Simulation summary

formula	space group	functional	result
La2NiSb2	P63/mmc	r²SCAN+rVV10	band centre from the Fermi level (filled shells, Sb 5s) -9.12 eV; electrons per atom (filled shells, Sb 5p) 3.7; band centre from the Fermi level (filled shells, Sb 5p) -2.34 eV
rhombohedral CuGaTe2	R3m	r²SCAN+rVV10	band centre from the Fermi level (filled shells, Te 5s) -12.24 eV; electrons per atom (filled shells, Te 5p) 4.4; band centre from the Fermi level (filled shells, Te 5p) -3.82 eV
monoclinic Y6BiAs2Se3	C2/m	r²SCAN+rVV10	band centre from the Fermi level (filled shells, As 4s) -11.49 eV; electrons per atom (filled shells, As 4p) 3.9; band centre from the Fermi level (filled shells, As 4p) -3.40 eV; electrons per atom (filled shells, Se 4p) 4.7; band centre from the Fermi level (filled shells, Se 4p) -4.96 eV
monoclinic Y4Te5Se	C2/m	r²SCAN+rVV10	band centre from the Fermi level (filled shells, Se 4p) -3.94 eV
orthorhombic La2InGaTe5	Cmc21	r²SCAN+rVV10	band centre from the Fermi level (filled shells, Te 5p) -3.17 eV
trigonal Ag2ScTi2S6	P-31m	r²SCAN	band centre from the Fermi level (filled shells, S 3p) -3.94 eV
Ba2UCd2As4	C2/m	r²SCAN+rVV10	band centre from the Fermi level (filled shells, Cd 4d) -9.26 eV; electrons per atom (filled shells, As 4s) 1.7; band centre from the Fermi level (filled shells, As 4s) -10.57 eV; electrons per atom (filled shells, As 4p) 4.3; band centre from the Fermi level (filled shells, As 4p) -2.40 eV
orthorhombic KMnHfS3	Cmcm	r²SCAN	band centre from the Fermi level (filled shells, S 3p) -4.52 eV
UCr6P4	P-6m2	r²SCAN	band centre from the Fermi level (filled shells, P 3p) -4.62 eV
orthorhombic Y6SbS4	Cmcm	r²SCAN	band centre from the Fermi level (filled shells, S 3p) -5.39 eV
LiNpTiS4	Imma	r²SCAN	band centre from the Fermi level (filled shells, S 3p) -3.32 eV
monoclinic Y6CTe5	C2/m	r²SCAN+rVV10	band centre from the Fermi level (filled shells, Te 5p) -4.14 eV
tetragonal Cu3InSe4	I-42m	r²SCAN	band centre from the Fermi level (filled shells, Se 4p) -3.21 eV
monoclinic La6Bi2AsTe3	C2/m	r²SCAN+rVV10	band centre from the Fermi level (filled shells, Bi 6p) -2.30 eV; electrons per atom (filled shells, As 4s) 1.5; band centre from the Fermi level (filled shells, As 4s) -10.63 eV; electrons per atom (filled shells, As 4p) 3.8; band centre from the Fermi level (filled shells, As 4p) -2.68 eV; electrons per atom (filled shells, Te 5s) 1.6
rhombohedral Hf5In2C3	R-3m	r²SCAN	band centre from the Fermi level (filled shells, C 2p) -3.50 eV
orthorhombic Ag2SbSeS2	Cmc21	r²SCAN+rVV10	band centre from the Fermi level (filled shells, Se 4p) -3.03 eV; electrons per atom (filled shells, S 3p) 4.8; band centre from the Fermi level (filled shells, S 3p) -3.30 eV
La4AsSeS2	P2/m	r²SCAN+rVV10	band centre from the Fermi level (filled shells, As 4p) -2.66 eV; electrons per atom (filled shells, Se 4p) 4.5; band centre from the Fermi level (filled shells, Se 4p) -4.24 eV; electrons per atom (filled shells, S 3p) 4.5; band centre from the Fermi level (filled shells, S 3p) -4.65 eV
cubic CuMn4InSe8	F-43m	r²SCAN	band centre from the Fermi level (filled shells, Mn 3d) -3.54 eV; electrons per atom (filled shells, Se 4p) 4.7; band centre from the Fermi level (filled shells, Se 4p) -3.26 eV
orthorhombic BaAgAmSe3	Cmcm	r²SCAN+rVV10	band centre from the Fermi level (filled shells, Am 5f) -0.76 eV; electrons per atom (filled shells, Se 4p) 4.8; band centre from the Fermi level (filled shells, Se 4p) -2.43 eV
monoclinic TlMnNbTe3	P21/m	r²SCAN+rVV10	band centre from the Fermi level (filled shells, Nb 4d) -2.44 eV; electrons per atom (filled shells, Te 5s) 1.8; band centre from the Fermi level (filled shells, Te 5s) -11.58 eV; electrons per atom (filled shells, Te 5p) 4.4; band centre from the Fermi level (filled shells, Te 5p) -3.12 eV
monoclinic BaCeSe4	C2/m	r²SCAN+rVV10	band centre from the Fermi level (filled shells, Se 4p) -2.37 eV
cubic Ti4SnTe8	F-43m	r²SCAN+rVV10	band centre from the Fermi level (filled shells, Te 5s) -11.36 eV; electrons per atom (filled shells, Te 5p) 4.4; band centre from the Fermi level (filled shells, Te 5p) -2.91 eV
trigonal Y3P2Te	P-3m1	r²SCAN	band centre from the Fermi level (filled shells, Te 5p) -3.91 eV
monoclinic La4IrPTe2	P2/m	r²SCAN+rVV10	band centre from the Fermi level (filled shells, P 3p) -2.57 eV; electrons per atom (filled shells, Te 5s) 1.6; band centre from the Fermi level (filled shells, Te 5s) -11.64 eV; electrons per atom (filled shells, Te 5p) 4.5; band centre from the Fermi level (filled shells, Te 5p) -3.30 eV